When AlHMe2 adsorbed on Si(100)-(2×1), with one Cl on each dimer atom (coverage 0.85 per nm², reacted: split into AlCH4Cl (with Cl from the surface, on Cl) and CH3 (on Si), 1 Al-C bond opened) is calculated with r2SCAN+rVV10 (remark: not checked against measurements; counts from the monomer, though the vapour can be largely dimers; other products may be lower), the reactive adsorption energy from the gas (negative if exothermic) is -1.43 eV.